Computed values

LiRh2In (Fm-3m); GAM; E_form -0.22 eV per atom
Co4SnGe7 (P-43m); HSE06; calculated bandgap 0.00 eV
ZrTiPd (P4/nmm, #129); HSE06 (remark: without LO-TO splitting); top zone-centre optical mode 300 cm⁻¹
Cs3Sc2AlSb3H3 (R3); HSE06; calculated smallest direct gap 2.295 eV; Voigt–Reuss–Hill shear modulus 9.68 GPa; Young's modulus E in the Hill approximation 25.39 GPa; C11 45.92 GPa; C12 24.40 GPa; C13 12.78 GPa
ZnPtSn (F-43m), on the lattice of MgPtSn; LDA; near-Fermi-level density of states (DOS, window half-width ≈ 0.2 eV) 0.401 states/eV per atom; Fermi velocity averaged over the Fermi surface 10.37 10⁵ m/s
In₂AsSb (R-3m, #166); PET-OMAD-S (machine-learned potential); B_0 57 GPa
hR24-WB₃ (R-3m, #166); SevenNet-0 (machine-learned potential) (remark: without LO-TO splitting); top zone-centre optical mode 887 cm⁻¹
Ag₂HgGeS₄ (I-42m, #121), -2% (001) biaxial strain; HSE06; lowest optical phonon frequency at Γ (imaginary shown as negative) 29.46 cm⁻¹
Hf₃TiC₂Si₂ (P3m1, #156); PET-OMat-S (machine-learned potential) (remark: without LO-TO splitting); top zone-centre optical mode 589 cm⁻¹
MgBeGe₂As₄ (I-4, #82); r²SCAN; average electron effective mass 0.21 m0
BaCaZnP₂ (Cmc2₁, #36); PET-OMat-S (machine-learned potential); B_0 48 GPa
SrPdCu₂ (R-3m, #166), using the SrAgCu₂ cell parameters; r2SCAN+SOC (remark: doubtful); near-Fermi-level density of states (DOS, window half-width ≈ 0.2 eV) 0.373 states/eV per atom